DFT results

Crystal; Space group; Functional; Shear modulus [GPa]; Young's modulus [GPa]
Ba24Sr11InO36; No. 6; r2SCAN; 39; 99
HfTiN2; No. 12; r2SCAN; 170; 421
BaVO3; No. 221; r2SCAN; 109; 274
Mg8In7RuF40; No. 5; r2SCAN; 40; 105
Ca5P8; No. 12; r2SCAN; 42; 100
Ba2Ge2Se5; No. 62; r2SCAN+rVV10; 17; 42
BaMg8Zn4; No. 139; r2SCAN; 29; 72
WCoSi; No. 62; r2SCAN; 134; 346